DFT results

- tetragonal Sr2ZnO2Br2 (I4/mmm, #139): r2SCAN+rVV10 electron mass (in the ab plane) 0.32 m_e, electron mass (along c) 0.73 m_e